Computed values

Ta7Ir (Im-3m) was studied in r2SCAN, where its Poisson's ratio (Voigt–Reuss–Hill average) equals 0.393, its longitudinal wave velocity of the polycrystalline aggregate equals 4.100 km s⁻¹, its isotropic aggregate VS equals 1.723 km s⁻¹ and its Debye temperature from elastic wave velocities equals 224.2 K.
Within LDA, MnRhCoGe (F-43m) is found to have a Poisson's ratio (Voigt–Reuss–Hill average) of 0.350, a longitudinal wave velocity of the polycrystalline aggregate of 5.881 km s⁻¹, an isotropic aggregate VS of 2.825 km s⁻¹ and a Debye temperature from elastic wave velocities of 411.4 K.
Within PBEsol, YCuO3 (Pm-3m) is found to have a Poisson's ratio (Voigt–Reuss–Hill average) of 0.308, a longitudinal wave velocity of the polycrystalline aggregate of 7.093 km s⁻¹, an isotropic aggregate VS of 3.733 km s⁻¹ and a Debye temperature from elastic wave velocities of 568.9 K.
vacancy-ordered double perovskite cesium hexachlorotellurate was studied in HSE06, where its Poisson's ratio (Voigt–Reuss–Hill average) equals 0.266, its isotropic aggregate VS equals 1.212 km s⁻¹ and its Debye temperature from elastic wave velocities equals 123.6 K.